With transition-state theory on r2SCAN+rVV10, we obtain for an isolated Sb atom adsorbed at the B-type ledge of Cu(111) (triangular microfacet geometry) (remark: this method missed its lab check on barriers; only a scale, as the barrier is under 3 kT) a hop frequency per pathway on the terrace at 25 °C of 4.6e+11 s⁻¹, a hop frequency per pathway on the terrace at 100 °C of 6e+11 s⁻¹, a hop frequency per pathway on the terrace at 250 °C of 7.9e+11 s⁻¹ and a hop frequency per pathway on the terrace at 400 °C of 9.3e+11 s⁻¹.

Calculations on a single Ti adatom at a B step (with a triangular microfacet) of Ru(0001) with transition-state theory on RPBE with PBEsol's prefactor (remark: the same calculation in r2SCAN+rVV10 missed its lab check on barriers) yield a hop frequency per pathway on the terrace at 25 °C of 4.1e+06 s⁻¹, a hop frequency per pathway on the terrace at 100 °C of 6.6e+07 s⁻¹, a hop frequency per pathway on the terrace at 250 °C of 1.5e+09 s⁻¹ and a hop frequency per pathway on the terrace at 400 °C of 8.8e+09 s⁻¹.

Calculations on a stepped Ni(100) surface with a single Zr adatom at a close-packed step with transition-state theory on RPBE (remark: the same calculation in r2SCAN+rVV10 missed its lab check on barriers; the adatom is metastable, as it's lower once it enters or rearranges the surface) yield a hop frequency per pathway on the terrace at 25 °C of 210 s⁻¹, a hop frequency per pathway on the terrace at 100 °C of 22000 s⁻¹, a hop frequency per pathway on the terrace at 250 °C of 4.2e+06 s⁻¹ and a hop frequency per pathway on the terrace at 400 °C of 7.9e+07 s⁻¹.

Calculations on Pd/Pd(111), single adatom at a B-type step with transition-state theory on PBEsol (remark: the same calculation in r2SCAN+rVV10 missed its lab check on barriers; the program warned about an electronic state; only a scale, as the barrier is under 3 kT) yield a hop frequency per pathway on the terrace at 250 °C of 1.2e+11 s⁻¹ and a hop frequency per pathway on the terrace at 400 °C of 2.2e+11 s⁻¹.

Calculations on a single Pd adatom at a B step (with a triangular microfacet) of Zn(0001) with transition-state theory on r2SCAN+rVV10 (remark: this method missed its lab check on barriers; the adatom is metastable, as it's lower once it enters or rearranges the surface; the prefactor is assumed, and may be tenfold off) yield a hop frequency per pathway on the terrace at 25 °C of 5.8e+07 s⁻¹, a hop frequency per pathway on the terrace at 100 °C of 4.6e+08 s⁻¹, a hop frequency per pathway on the terrace at 250 °C of 4.9e+09 s⁻¹ and a hop frequency per pathway on the terrace at 400 °C of 1.8e+10 s⁻¹.

With transition-state theory on RPBE with PBEsol's prefactor, we obtain for a single Sn adatom at a type-A step edge (square microfacet) of Hf(0001) (remark: the same calculation in r2SCAN+rVV10 missed its lab check on barriers; the slab's magnetism may be an artefact) a hop frequency per pathway on the terrace at 25 °C of 3.5e+09 s⁻¹, a hop frequency per pathway on the terrace at 100 °C of 1.2e+10 s⁻¹ and a hop frequency per pathway on the terrace at 250 °C of 5e+10 s⁻¹.

With transition-state theory on r2SCAN+rVV10, we obtain for a single Al adatom at an Ag-substituted B-type step of Al(111), with every second edge atom replaced by Ag (remark: this method missed its lab check on barriers; the adatom is metastable, as it's lower once it enters or rearranges the surface; the added element's arrangement is assumed; only a scale, as the barrier is under 3 kT) a hop frequency per pathway on the terrace at 25 °C of 1.5e+12 s⁻¹, a hop frequency per pathway on the terrace at 100 °C of 1.6e+12 s⁻¹, a hop frequency per pathway on the terrace at 250 °C of 1.7e+12 s⁻¹ and a hop frequency per pathway on the terrace at 400 °C of 1.8e+12 s⁻¹.

With transition-state theory on RPBE with r2SCAN+rVV10's prefactor, we obtain for a single Ir adatom at an Sb-substituted B-type step of Ir(111), with every second edge atom replaced by Sb (remark: the same calculation in r2SCAN+rVV10 missed its lab check on barriers; the search for paths was incomplete; the adatom is metastable, as it's lower once it enters or rearranges the surface; a saddle lies slightly off the traced path; the added element's arrangement is assumed) a hop frequency per pathway on the terrace at 100 °C of 1.1e+08 s⁻¹.

Calculations on a stepped Rh(100) surface with a single Al adatom at a close-packed step with transition-state theory on r2SCAN+rVV10 with PBEsol's prefactor (remark: this method missed its lab check on barriers; the program warned about an electronic state; the slab's magnetism may be an artefact) yield a hop frequency per pathway on the terrace at 25 °C of 2.2e-05 s⁻¹, a hop frequency per pathway on the terrace at 100 °C of 0.073 s⁻¹, a hop frequency per pathway on the terrace at 250 °C of 760 s⁻¹ and a hop frequency per pathway on the terrace at 400 °C of 130000 s⁻¹.

With transition-state theory on PBEsol, we obtain for a stepped V(110) surface with a single Bi adatom at a close-packed step (remark: the same calculation in r2SCAN+rVV10 missed its lab check on barriers; the adatom is metastable, as it's lower once it enters or rearranges the surface) a hop frequency per pathway on the terrace at 25 °C of 3.9e+10 s⁻¹.